First-principles data

[DFT (PBE)] rock-salt SiC [Fm-3m] (remark: doubtful: it includes the strain energy of another functional's geometry): relative energy E_rel (reference: R3m structure) = 770.3 meV atom⁻¹